Task: estimate the WC result for ScAl3N4 (Pm-3m, No. 221).
Answer: average electron effective mass 0.38 m0

Q: What does GLLB-SC give for SnSi3O8 (Cmmm, No. 65) (+2.25% shear strain between [010] and [001])?
A: The average electron effective mass is 0.41 m0.

Q: What does PBEsol give for CsCl-type RbBr (+0.75% uniaxial strain along [110])?
A: The average electron effective mass is 0.31 m0.

Q: What does r²SCAN give for a free-standing 2D crystal of Ga3As2N (on the lattice of Ga3P2N)?
A: The average electron effective mass is 0.13 m0.